HSE06 on r²SCAN geometries gives an In atom (bonded to 7 O; 3.87 Å from the defect) at an O vacancy holding one H (charge -1; as H on metal; the missing O was bonded to 2 In and 1 Zn; nearest metals In at 2.0 Å, In at 2.1 Å, Zn at 2.4 Å, Ga at 2.8 Å and Ga at 2.9 Å) in amorphous InGaZnO4 (remark: such values missed their lab check, which had only other elements; a learned potential made the glass; metals trap two of the electrons, and in HSE06 such forms are almost never as stable as charge +1) a C_Q(¹¹⁵In) of 280 MHz.